First-principles data

crystal  case  functional  remark  result
adsorbate-free amorphous HfO2  methoxo(methyl)bis(methylcyclopentadienyl)hafnium adsorbed, 1.19 nm² cell  r2SCAN+rVV10  crowded by its periodic images; one patch of a glass that a learned potential made; the adsorbed molecule has a nearly broken bond  change in surface dipole moment per simulation cell upon adsorption (positive when its positive end faces outward) 0.29 e Å; zero-point vibrational energy correction to E_ads 0.04 eV; harmonic ΔS of adsorption at 250 °C and 1 bar -239 J/(mol K)
Ru(0001), with a full layer of H in fcc hollows  MoF6 adsorbed, 1.01 nm² cell  r2SCAN+rVV10  a structure isn't fully relaxed  change in surface dipole moment per simulation cell upon adsorption (positive when its positive end faces outward) -0.61 e Å; work-function shift on adsorption 1.10 eV; zero-point vibrational energy correction to E_ads -0.01 eV; harmonic ΔS of adsorption at 250 °C and 1 bar -135 J/(mol K)
clean (100) surface of TiN  bis(cyclopentadienyl)cobalt adsorbed, 1.16 nm² cell  r2SCAN+rVV10  -  change in surface dipole moment per simulation cell upon adsorption (positive when its positive end faces outward) -0.26 e Å; work-function shift on adsorption 0.39 eV; zero-point vibrational energy correction to E_ads -0.01 eV; harmonic ΔS of adsorption at 250 °C and 1 bar -171 J/(mol K)
θ-TaN(0001), with a full layer of NH in the places of the next N  tetrakis(dimethylamido)hafnium adsorbed, 0.89 nm² cell  r2SCAN+rVV10  a structure isn't fully relaxed  change in surface dipole moment per simulation cell upon adsorption (positive when its positive end faces outward) -0.01 e Å; work-function shift on adsorption 0.04 eV; zero-point vibrational energy correction to E_ads 0.04 eV; harmonic ΔS of adsorption at 250 °C and 1 bar -224 J/(mol K)
amorphous MoO3 slab with 4.1 OH per nm², standing in for the native oxide on Mo, on which O-H* + MoO2Br2 → O-MoO2Br* + HBr has taken place  H2 adsorbed, 1.46 nm² cell  r2SCAN+rVV10  one patch of a glass that a learned potential made; the precursor's own reaction is doubtful  change in surface dipole moment per simulation cell upon adsorption (positive when its positive end faces outward) 0.00 e Å; zero-point vibrational energy correction to E_ads 0.04 eV; harmonic ΔS of adsorption at 250 °C and 1 bar -59 J/(mol K)
clean W(110) surface  H2O adsorbed on a full inhibitor layer of (diethylamino)trimethylsilane (bound by SiMe3(NEt2) → SiC7H18N* + ½ H2; 2.0 per nm²), 1.48 nm² cell  r2SCAN+rVV10  -  change in surface dipole moment per simulation cell upon adsorption (positive when its positive end faces outward) -0.10 e Å; work-function shift on adsorption 0.13 eV; zero-point vibrational energy correction to E_ads 0.07 eV; harmonic ΔS of adsorption at 250 °C and 1 bar -136 J/(mol K)
(101)-oriented α-cristobalite SiO2 capped with 4.9 OCH3 per nm² of surface  RuO4 adsorbed, 1.63 nm² cell  r2SCAN+rVV10  -  change in surface dipole moment per simulation cell upon adsorption (positive when its positive end faces outward) -0.23 e Å; zero-point vibrational energy correction to E_ads 0.02 eV; harmonic ΔS of adsorption at 250 °C and 1 bar -142 J/(mol K)
hydroxylated monoclinic ZrO2(-111), with 4.5 bridging OH per nm², carrying the product of Mo(C6H6)2 → Mo(C6H6)* + C6H6  H2 adsorbed, 1.33 nm² cell  r2SCAN+rVV10  the precursor's own reaction is doubtful  change in surface dipole moment per simulation cell upon adsorption (positive when its positive end faces outward) 0.00 e Å; zero-point vibrational energy correction to E_ads 0.07 eV; harmonic ΔS of adsorption at 250 °C and 1 bar -79 J/(mol K)
clean Cu(111) surface  H2 adsorbed on a full inhibitor layer of butanoic acid (bound by nPrCOOH → C4H7O2* + ½ H2; 6.1 per nm²), 1.48 nm² cell  r2SCAN+rVV10  -  change in surface dipole moment per simulation cell upon adsorption (positive when its positive end faces outward) 0.03 e Å; work-function shift on adsorption -0.03 eV; zero-point vibrational energy correction to E_ads 0.14 eV; harmonic ΔS of adsorption at 250 °C and 1 bar -117 J/(mol K)